Calculated properties

compound & symmetry & case & method & remark & result \\
\hline
MnHg2F6 & P42/mnm & - & PBE+U & - & a-axis lattice constant 5.205 angstrom; lattice parameter c 10.78 angstrom \\
Ag₂Cl & P3̄m1 & - & LDA & - & calculated energy band gap 0.0 eV \\
TaAl & P4/mmm & +2% axial strain in the [001] direction & rSCAN & doubtful & electronic DOS in a window of about ±0.2 eV centered on the Fermi energy 0.349 states/eV per atom \\
MgRuAs₂ & R3m & - & PBE & - & electronic DOS in a window of about ±0.2 eV centered on the Fermi energy 0.915 states/eV per atom; mean carrier speed at the Fermi energy 3.292 10⁵ m/s \\
Y₂ScAlN₄ & R3m & [11̄00]–[112̄0] shear strain: +1.5% & PBEsol & - & total energy per atom referenced to zero strain 0.887 meV per atom; σ_shear 1.577 GPa \\
MnCoNi₂ & Pmmm & uniaxial ε_[010] = +1.5%, ε_⊥ = 0 & LDA & - & calculated energy band gap 0.0 eV \\
TaAs & I4₁md & (110) in-plane biaxial strain of -3% & PBE & doubtful: the gap is so narrow that the bands may be crossed or inverted & calculated minimum direct energy gap 0.022 eV \\
MnFePd₃Ni₃ & P4̄m2 & - & r²SCAN+rVV10 & - & electronic DOS in a window of about ±0.2 eV centered on the Fermi energy 0.513 states/eV per atom; spin polarization near the Fermi level -47.80 %; maximum local spin moment 3.819 μB \\